* W$_5$Ag$_2$ (space group C2/m, #12), (110) surface plane, film thickness 13.1 Å: HSE06 hybrid DFT computed energy gap 0.0 eV